Q: What does HSE06 give for vacant O site near the junction of SiO₂ with the (111) surface of Si (site in the amorphous SiO₂ film, 5.6 Å off interface 2, CN = 2 (Si)) (remark: one site in one model; one charge is only metastable; this method missed its lab check)?
A: The E_t − E_v (+2/+1), Si is -0.15 eV, the E_c − E(+2/+1), Si is 1.27 eV, the thermodynamic transition level ε(+2/+1) relative to the valence band maximum of amorphous SiO₂ is 3.43 eV, the E_c − E(+2/+1), amorphous SiO₂ is 4.04 eV, the E_t − E_v (+2/0), Si is -1.25 eV and the E_c − E(+2/0), Si is 2.38 eV.